Calculated properties

At the PBEsol level, rhombohedral MgPb3SnS5 (space group R3m) shows a formation energy of -0.7 eV/atom. At the PBEsol level, tetragonal IrCo3Al4 (space group P4/mmm) shows a formation energy of -0.7 eV/atom. At the rev-vdW-DF2 level, monoclinic TiSeTe (space group P21/m) shows a formation energy of -0.9 eV/atom. At the LDA level, Zr5Se8Te2 (space group P3m1) (remark: doubtful: it includes the strain energy of another functional's geometry) shows a formation energy of -1.3 eV/atom. According to MACE-MPA-0+D3(BJ) (machine-learned potential), trigonal Mg3Cd2ZnTe6 (space group P3m1) has a formation energy of -0.6 eV/atom. At the optB88-vdW level, monoclinic Zr3S4Te2 (space group C2/m) shows a formation energy of -1.5 eV/atom. Experimentally, Ag2CdSnSe4 (orthorhombic, Cmc21) has a formation enthalpy of -300.8 kJ/mol (298 K, EMF). At the PET-OMat-S (machine-learned potential) level, Ag2CdSnSe4 (space group Aem2) shows a formation energy of -0.3 eV/atom. At the HSE06+D3(BJ) level, orthorhombic Mo2ReSnS8 (space group Amm2) (remark: doubtful: it includes the strain energy of another functional's geometry) shows a formation energy of -0.6 eV/atom. According to HSE06, trigonal BeHg2SSe2 (space group P3m1) (remark: doubtful: it includes the strain energy of another functional's geometry) has a formation energy of -0.1 eV/atom. At the r2SCAN level, hexagonal CaNbB4 (space group P6/mmm) shows a formation energy of -0.6 eV/atom. According to HSE06, orthorhombic Ba2ZnAl (space group Imm2) has a formation energy of -0.1 eV/atom. According to PBEsol, rhombohedral BiVF6 (space group R-3) has a formation energy of -2.6 eV/atom. At the LDA level, monoclinic IrCo2NiGe4 (space group Pm) shows a formation energy of -0.3 eV/atom. According to r2SCAN, monoclinic K2NaLiPbO4 (space group Cm) has a formation energy of -1.5 eV/atom. At the r2SCAN level, rhombohedral SrLa2SnO6 (space group R-3) shows a formation energy of -3.1 eV/atom. According to r2SCAN+rVV10, trigonal GeSn4S7Se3 (space group P3m1) has a formation energy of -0.5 eV/atom. According to r2SCAN+rVV10, monoclinic C2H4N2NiO4 (space group P21/c) (remark: not the ground state; doubtful: it includes the strain energy of another functional's geometry) has a formation energy of -0.8 eV/atom. At the r2SCAN level, cubic CuSnBi (space group P-43m) shows a formation energy of 0.2 eV/atom. According to SevenNet-0 (machine-learned potential), tetragonal V6MoRu (space group P4/mmm) has a formation energy of -0.2 eV/atom. At the HSE06 level, trigonal KLi2AcBi2 (space group P-3m1) (remark: doubtful: it includes the strain energy of another functional's geometry) shows a formation energy of -0.8 eV/atom. According to r2SCAN, hexagonal Nb2Cu3Ir (space group P63/mmc) (remark: doubtful: it includes the strain energy of another functional's geometry) has a formation energy of -0.1 eV/atom. According to revTPSS, cubic TiCo4Pt (space group F-43m) (remark: doubtful: it includes the strain energy of another functional's geometry) has a formation energy of -0.3 eV/atom. At the PBEsol level, orthorhombic MgFePdPt (space group Pmm2) shows a formation energy of -0.4 eV/atom. At the r2SCAN level, rhombohedral LaY3Zn3Ga (space group R-3m) (R-3m order with 50% unlike pairs) shows a formation energy of -0.4 eV/atom.